A substitutional Te impurity at the S site in 2H-molybdenum(IV) sulfide (with the pure elements as reservoirs) was studied in r2SCAN+rVV10 with HSE06 band edges (remark: not converged with the cell's size; not checked against measurements), where its formation energy with Fermi level in mid gap equals 1.25 eV and its most stable charge with Fermi level in mid gap equals 0.00 e.
An O atom (bonded to 2 In and 1 Ga; 3.96 Å from the defect) at interstitial H (charge -1; as H on metal; nearest metals In at 1.7 Å, Zn at 2.8 Å, In at 3.1 Å, Ga at 3.2 Å and Ga at 3.2 Å) in amorphous In-Ga-Zn-O (In:Ga:Zn = 3:2:1) was studied in LAK on r2SCAN geometries (remark: such values missed their lab check; a learned potential made the glass; usually not the lowest form at this charge), where its quadrupole coupling C_Q of ¹⁷O equals 3.87 MHz.
an As dangling bond (back-bonded to two Ga and one In) with added F near the Al2O3/In0.5Ga0.5As(110) interface (0.6 Å into the In0.5Ga0.5As from interface 1, the upper (110) face of In0.5Ga0.5As against Al2O3) was studied in r²SCAN (remark: one site in one model; the defect moves or rebonds away from this site; the site was built around H, so may be tight; a lower structure may be missing; the passivant doesn't stay bonded at the defect; not checked against measurements), where its passivation reaction energy (negative if exothermic) exchanging atoms with F2 molecules (Fermi level at mid-gap of In0.5Ga0.5As) equals -4.26 eV and its passivation reaction energy (negative if exothermic) from HF, releasing 1/2 H2 (Fermi level at mid-gap of In0.5Ga0.5As) equals -1.44 eV.
Within B2GP-PLYP-D3(BJ)//ωB97X-D3(BJ), the gas-phase dissociation RuEt → Ru + C2H5 (remark: not checked against measurements; a species has a lower, rearranged form; an atom's spin-orbit lowering may be too small) is found to have a bond dissociation energy at 0 K of 2.09 eV.
Within r²SCAN, mode I cleavage on (101) in tetragonal WSi2 (tungsten silicide) (space group I4/mmm) (C11b structure, cut between atomic planes 0.98 Å apart, with Si outermost on both sides) is found to have a traction (at a rigid opening of 1.05 Å) of 26.9 GPa, a traction (at a rigid opening of 1.4 Å) of 12.2 GPa, a traction (at a rigid opening of 1.9 Å) of 4.54 GPa, a traction (at a rigid opening of 2.6 Å) of 2.00 GPa and a traction (at a rigid opening of 3.6 Å) of 0.70 GPa.
Within transition-state theory with Eckart tunneling on r2SCAN-D4//ωB97X-D3(BJ), SiF4 + AlH(CH3)2 → SiHF3 + Al(CH3)2F (gas-phase ligand exchange) (remark: not checked against measurements; overstated, as the saddle lies below the reactants) is found to have a log10 of the rate constant in cm³ molecule⁻¹ s⁻¹ (100 °C, high-pressure limit) of -11.7, a log10 of the rate constant in cm³ molecule⁻¹ s⁻¹ (200 °C, high-pressure limit) of -12.3, a log10 of the rate constant in cm³ molecule⁻¹ s⁻¹ (300 °C, high-pressure limit) of -12.6 and a log10 of the rate constant in cm³ molecule⁻¹ s⁻¹ (400 °C, high-pressure limit) of -12.8.
Within transition-state theory on r2SCAN+rVV10, the reaction O-H* + Hf(MeCp)2Me2 → O-Hf(MeCp)2Me* + CH4 (Hf(MeCp)2Me2 = dimethylbis(methylcyclopentadienyl)hafnium) at a full inhibitor layer of aniline (bound by aniline + OH* → C6H6N* + H2O; 4.2 per nm²) on amorphous HfO2 with 6.7 OH/nm² (1.19 nm² cell, gas at 10 Pa) (remark: not checked against measurements; crowded by its periodic images; from a constrained structure, not a true saddle; one patch of a glass that a learned potential made; the final products' energy is unknown; with estimated vibrations) is found to have a log10 of the net rate per site in s⁻¹, ignoring competing reactions (150 °C) of -55.7, a log10 of the net rate per site in s⁻¹, ignoring competing reactions (250 °C) of -45.7 and a log10 of the net rate per site in s⁻¹, ignoring competing reactions (350 °C) of -38.8.
The etch step F2(g) → F (on a further Si and a further Si) + F (on a further Si), with the surface's Si-Si parted (the first reaction of F2 near the Si-Si back bond of (*Si)SiF3; once the site has reacted with 2 F2; Ge in place of one of the site's Si neighbours) on Si(100)(2×1)-F, one F atop each dimer atom (1.18 nm² cell) was studied in r2SCAN+rVV10, where its zero-point correction to the adsorption energy before reaction equals 0.02 eV.
the gas-phase reaction Si(NMe2)3(StBu) → Si(NMe2)3 + StBu was studied in ωB97M-V//PBE0-D3(BJ) (remark: not checked against measurements), where its bond dissociation enthalpy at 298 K equals 387.4 kJ/mol, its Gibbs energy of reaction at 298 K and 1 bar equals 322 kJ/mol, its Gibbs energy of reaction at 500 K and 1 bar equals 277 kJ/mol and its Gibbs energy of reaction at 700 K and 1 bar equals 233 kJ/mol.
the aqueous cleavage of the Si-O bond of Si(OSi(OH)3)F2-OSi(OH)3 (a cluster model of SiO2) by F⁻ (3 further explicit waters, etchant at 1 mol/L, associative path) was studied in ωB97M-V/SMD//B3LYP-D4 (remark: this method missed its lab check; the change with temperature is unreliable), where its Gibbs energy barrier at 80 °C (largest rise from the reactants or any minimum reached first) equals 49.4 kJ/mol and its log10 of the Eyring rate per bond in s⁻¹ (80 °C, 1 mol/L of etchant) equals 5.6.
A surface O atom (bonded to H and 2 Zr, and to Mo of the adsorbate; 0.1 Å above the adsorbate-free surface's top heavy atom) beside the adsorbed product of the step O-H* + MoO2Cl2 → O-MoO2Cl* + HCl on hydroxylated monoclinic ZrO2(001), with 7.5 bridging OH per nm² (coverage 0.93 per nm²) was studied in HSE06 ΔSCF on r2SCAN+rVV10 geometries (remark: its lab check passed, but had no case like this; the product may have lower forms), where its core-level O 1s binding energy (from the vacuum level of the adsorbate-free surface, calibrated to one measured line) equals 537.16 eV and its core-level O 1s binding-energy shift (relative to the substrate's own line) equals 2.11 eV.
An O atom (neighbours Zn at 2.08 Å (which has 4 O), In at 2.18 Å (6 O), In at 2.19 Å (5 O), In at 2.27 Å (5 O)) in low-density non-crystalline InGaZnO4 (mass density 4.75 g/cm³) (defect-free, quenched sample 3, 1 eV broadening, energy scale calibrated to ZnO's measured peak) was studied in LAK with a full core hole on r2SCAN geometries (remark: not checked against measurements; a learned potential made the glass), where its peak cross-section of the O K-edge absorption (1st of 2 peaks) equals 1.15 Mb and its peak cross-section of the O K-edge absorption (2nd of 2 peaks) equals 0.65 Mb.
Within detailed balance with unit sticking on rev-vdW-DF2, CH3NH2 adsorbed on Si-terminated ZrSi2(021) (axes c < a < b) (remark: this method missed its lab check on binding energies) is found to have a log10 of the desorption rate constant in s⁻¹ (200 °C) of 6.3, a log10 of the desorption rate constant in s⁻¹ (300 °C) of 8.0 and a log10 of the desorption rate constant in s⁻¹ (400 °C) of 9.3.
gaseous IrO2I (name: iododioxoiridium) was studied in binary-encounter-Bethe (BEB) theory on Hartree-Fock orbitals with an ωB97M-V threshold (remark: not checked against measurements; Hartree-Fock's electronic state may differ from DFT's), where its total electron-impact ionization cross section at 70 eV equals 11.1 Å², its total electron-impact ionization cross section at 100 eV equals 10.9 Å², its total electron-impact ionization cross section at 200 eV equals 8.91 Å², its total electron-impact ionization cross section at 500 eV equals 5.38 Å² and its total electron-impact ionization cross section at 1000 eV equals 3.31 Å².
zirconium at the coincidence interface joining Ru(0001) to β-Si3N4(0001) (one solute atom per 1.58 nm², matched at 25:3 surface cells, rotated by 30°, Si3N4 strained by 2.6% and 2.6%) was studied in RPBE (remark: the same calculation in r2SCAN missed its lab check; an idealized interface, with no sites tried inside the Si3N4), where its Rice-Wang change in the work of separation per solute atom (negative if embrittling) (solute on the Ru fracture surface) equals 0.65 eV.
Within ωB97X-D3(BJ), gaseous CrO (name: chromium monoxide) is found to have a zero-point energy of 0.056 eV and a harmonic wavenumber of 905 cm-1.
a single Sn-for-Si substitution in the terminating Co/Si plane of CoSi2(110) was studied in r2SCAN+rVV10 on rescaled rev-vdW-DF2 geometries (remark: the same calculation in rev-vdW-DF2 missed its lab check on pure metals), where its substitution energy (Sn taken from solid α-Sn, Si returned to solid Si) equals 0.03 eV and its segregation energy (from the like site 3.8 Å deep, negative if this site is favored) equals -1.74 eV.
Within PBE0-D3(BJ)//ωB97X-D3(BJ), the gas-phase dissociation InH2(NHtBu) → InH2 + NHtBu (remark: not checked against measurements) is found to have a bond dissociation energy at 0 K of 2.88 eV.
The (113) surface plane of NiSi2 (nickel disilicide) (fluorite structure, unreconstructed, terrace ending in a whole Si-Ni-Si layer, vicinal to (111), second lowest-energy edge termination in PBEsol at midway chemical potentials, whose least coordinated atom is Si with 5 neighbours, with 1 more Si atom per period than the crystal and its terraces would have) was studied in LDA on rescaled PBEsol geometries (remark: not checked against measurements), where its work function equals 4.9 eV.
the TS1 structure on the aqueous-phase pathway for Si–O scission of Si(OH)3-OSiF3 (a molecular model of SiO2) by the OH⁻ anion (3 further explicit waters, etchant at 1 mol/L, associative path; at this point: Si-O forms and 2 H transfers) was studied in B3LYP-D4/C-PCM, where its Si-O distance (bond to the leaving group) equals 1.730 Å, its magnitude of the imaginary frequency equals 165 cm-1, its Si-O distance (forming bond) equals 2.166 Å and its angle between the forming bond and the bond to the leaving group equals 176 degrees.
the gas-phase reaction AlH2(CH2CHCH2) → AlH + CH3CHCH2 was studied in transition-state theory on ωB97M-V//PBE0-D3(BJ) with Lindemann falloff (remark: this method missed its lab check on main-group rates), where its log10 of the rate constant in s⁻¹ (300 °C, in 100 Pa of N2) equals 0.9.
An O atom (bonded to 1 Si at 1.59 Å and 1 Ga at 1.82 Å with an angle of 157°; 1.0 Å into the β-Ga2O3 from the interface) in a stack of amorphous SiO2 on β-Ga2O3(010) was studied in HSE06 ΔSCF (remark: atoms' shifts narrowly missed their lab check; one small model of the interface), where its core-level O 1s binding-energy shift (relative to the mean line inside the β-Ga2O3) equals -0.87 eV.
the HF-mediated hydrolysis of the Si–Br bond on halogen-etched silicon in aqueous media (cluster model: Si(SiH3)3–Br) (3 further explicit waters, etchant at 1 mol/L, associative path) was studied in PBE0-D3(BJ)/SMD//B3LYP-D4 (remark: this method missed its lab check), where its Gibbs energy of the reactant complex relative to the separated reactants (25 °C) equals 33.6 kJ/mol, its Gibbs energy of the intermediate relative to the separated reactants (adduct, 25 °C) equals 30.4 kJ/mol and its Gibbs energy of the product complex relative to the separated reactants (25 °C) equals 12.0 kJ/mol.
CH2CH2I* dissociation to C2H4* + I* at the (111) surface of iridium was studied in harmonic transition-state theory on optB88-vdW//rev-vdW-DF2 (remark: the same calculation in rev-vdW-DF2 missed its lab check on barriers), where its log10 of the forward rate constant in s⁻¹ (200 °C) equals 12.7, its log10 of the forward rate constant in s⁻¹ (300 °C) equals 12.8, its log10 of the forward rate constant in s⁻¹ (400 °C) equals 12.9 and its log10 of the backward rate constant in s⁻¹ (300 °C, per site at unit coverages) equals 0.6.